r²SCAN gives rhombohedral AgAu3Bi4O8 (space group R-3m) a calculated direct band gap of 0.878 eV. AM05 predicts that In3Ga2As3Sb2 (space group Imm2) has a calculated bandgap of 0.00 eV. PBEsol predicts that trigonal Ni2In3 (space group P-3m1) (-1.5% axial strain in the [11-20] direction) has a DOS near E_F (about ±0.2 eV) of 0.330 states/eV per atom, a strain-induced change in total energy of 1.437 meV per atom and a σ_uniaxial (tensile > 0) of -1.829 GPa. Tersoff (force field) predicts that 87R-silicon carbide (space group R3m) (+0.75% axial strain in the [1-100] direction) has a strain-induced change in total energy of 0.810 meV per atom and a σ_uniaxial (tensile > 0) of 3.347 GPa. rVV10 gives triclinic C16H10ZnN4O2 (space group P-1) (under 2 GPa) a direction-averaged hole mass m_h (harmonic mean) of 1.971 m₀. rVV10 predicts that C6H8FNS2 (space group P41) has a m_e* of 4.65 m₀. PBEsol predicts that SrCuH4 (space group I4/mcm) has a calculated bandgap of 0.00 eV. PET-OMat-S (machine-learned potential) predicts that triclinic Pt7Ni4 (space group P-1) has an average volume per atom of 14.0 Å³ per atom.